First-principles data

Crystal; Case; Functional; Remark; Result
polar o-phase (Pca21) Hf0.5Zr0.5O2 (010) film with 6 layers of metal ions and vacuum on both sides; polar axis: c, ordering: alternate Hf and Zr planes, adsorbates: none; HSE06 on r2SCAN+rVV10 geometries; "this method missed its lab check; the k-mesh can miss a band edge"; bulk-referenced ionization potential (average of the two surfaces) 8.48 eV
a free-standing (111) film of 2 cation layers cut from polar orthorhombic (Pca21) ZrO2; polar axis c, in-plane lattice relaxed, with areas as cut, bare, faces named by its polarization as cut; one-shot HSE06 on r2SCAN+rVV10 orbitals and geometries; "not checked against measurements; the film left that phase as it relaxed, and what it became depends on the search; the k-mesh can miss a band edge"; "ionisation potential at the positive polar surface 8.21 eV; IE of the P⁻ face 8.56 eV; EA (positive polar face) 2.37 eV; Eea (negatively polarised face) 2.72 eV; computed electronic band gap (counting any surface states) 5.8 eV"
isolated slab with 2 metal-atom layers built from bulk non-polar Pbcn HfO2 in the (100) orientation; Miller indices referred to a 4.9 × 5.7 × 5.2 Å cell, clean surface; r2SCAN+rVV10; "not checked against measurements; the film left that phase as it relaxed, and what it became depends on the search; the k-mesh can miss a band edge"; "IP (average of both sides) 6.60 eV; electron affinity E_vac − EC (avg. of both sides) 1.98 eV; computed electronic band gap (counting any surface states) 4.6 eV"
a free-standing (11-20) film of 16 cation layers cut from wurtzite (P63mc) AlN; bare; r2SCAN+rVV10; "the same calculation in HSE06 missed its lab check; the k-mesh can miss a band edge"; bulk-referenced ionization potential (average of the two surfaces) 6.22 eV
free-standing (100)-oriented anatase TiO2 film (I41/amd, 8 cation layers thick); equilibrium in-plane lattice, per-area values based on the as-cut area, adsorbate-free; r2SCAN+rVV10; "the same calculation in HSE06 missed its lab check; the k-mesh can miss a band edge"; bulk-referenced ionization potential (average of the two surfaces) 7.37 eV